Calculated properties

MACE-MPA-0 (machine-learned potential) run on orthorhombic CaPbZr2O6 in No. 25 finished: lowest optical phonon at the zone centre (negative if imaginary) = 36.27 cm⁻¹
LAK run on MoS2, 2D slab finished: lowest optical phonon at the zone centre (negative if imaginary) = 279.2 cm⁻¹
EAM (force field) run on tetragonal Fe2CoNi in No. 123, at the lattice parameters of Fe2CoPd finished: lowest optical phonon at the zone centre (negative if imaginary) = 147.6 cm⁻¹
DFT (LDA) run on hexagonal PCl3 in No. 173 finished: lowest optical phonon at the zone centre (negative if imaginary) = 82.89 cm⁻¹
DFT-PBE run on SnO2 in R32 finished: lowest optical phonon at the zone centre (negative if imaginary) = -48.97 cm⁻¹, mean electronic relative permittivity = 2.652, long-wavelength refractive index (mean over directions) = 1.629, birefringence (extraordinary less ordinary index) = 0.073 [observed: SnO2 (cassiterite, P42/mnm): size of the birefringence 0.1 (single crystal, natural gem); SnO2 (rutile, P42/mnm): electronic permittivity 3.92 (low temperature); SnO2 (tetragonal, P42/mnm): refractive index 1.997 (293 K)]
DFT-PBE run on trigonal Ge3C in No. 156 finished: lowest optical phonon at the zone centre (negative if imaginary) = 67.75 cm⁻¹
DFT (r2SCAN) run on half-Heusler ZrPdSn, under biaxial strain of +1.5% in the (111) plane finished: lowest optical phonon at the zone centre (negative if imaginary) = 165.8 cm⁻¹
DFT (r2SCAN) run on tetragonal HgCdSTe in No. 115 finished: lowest optical phonon at the zone centre (negative if imaginary) = 11.88 cm⁻¹